Crystal  Symmetry  Case  Method  Remark  Result
FeIrGa  P-62m  neutral O interstitial, 27-atom cell, from the pure elements  GGA-PBEsol  -  E_f 0.0 eV
SnMg4GeO8  Cm  -  rigid-ion Morse (force field)  doubtful: the cell and its end members may not have kept one structure  alloy formation enthalpy from the Cmc21 parent compounds Mg2GeO4 and Mg2SnO4 8.091 meV/atom
ZnAgCr4Te4Se4  Imm2  -  WC  -  total magnetic moment per atom 0.8 μ_B/atom
scheelite-type MoCaO4  I41/a  point defect Na_{Ca}, 1-in-8 replacement  optB86b-vdW  doubtful  total magnetic moment per cell 0.453 Bohr magnetons; largest atomic spin magnetic moment 0.022 Bohr magnetons
Ga2In2S3Te  Pm  neutral point defect In_{i}, supercell size: 32 atoms  HSE  -  theoretical largest energy gap near the Fermi level 0.500 eV; theoretical E_LUMO − E_HOMO 0.000 eV
InSb5Te9  P31m  -  rev-vdW-DF2  -  atomic volume 33 A^3/atom
CoTi4Ge3  I4/mcm  (101) facet, 6.6-Å-thick slab  r²SCAN+rVV10  -  density of states N(E) averaged over approximately E_F ± 0.2 eV 0.986 states/eV per atom
Ti2Te3  R-3  neutral point defect V_{Ti} (8-fold site), supercell size: 30 atoms, chemical potential limit: Te-rich  GGA-PBEsol  -  E_f -0.6 eV
Al6Zn3La2  P-62m  (10-10) facet, 20.1-Å-thick slab  r²SCAN  -  E_vac − E_F 3.7 eV
Mn5Co  P-62m  (10-10) surface, 7.4 Å film  MEAM (force field)  -  surface energy σ 1.6 J/m^2
AlInAs2  P3m1  (11-20) facet, 16.6-Å-thick slab  PET-MAD-S 1.6 (machine-learned potential)  -  surface energy σ 0.6 J/m^2
LiZrSe2  P-3m1  (10-10) surface, 9.6 Å film  GGA-PBEsol  -  density of states N(E) averaged over approximately E_F ± 0.2 eV 0.350 states/eV per atom
Cu4BaSe3  Cmcm  neutral point defect V_{Se} (3-fold site), 32 atoms per supercell, pure elements as reference  MACE-MPA-0 (machine-learned potential)  -  E_f 2.1 eV
Ga3InSe3S  R3m  neutral point defect Ga_{Se} (site 1 of 3), supercell size: 32 atoms  r²SCAN+D3(BJ)  doubtful: the moment doesn't fit the electron count, so bands are partly filled on this k-mesh  total magnetic moment per cell 0.778 Bohr magnetons; largest atomic spin magnetic moment 0.141 Bohr magnetons
V3TiO8  Immm  -  r²SCAN-L  -  total magnetic moment per atom 0.2 μ_B/atom
Nb3TaHf3C7  Cm  neutral point defect V_{C} (site 7 of 7), 42 atoms per supercell, pure elements as reference  SevenNet-0 (machine-learned potential)  -  E_f 0.5 eV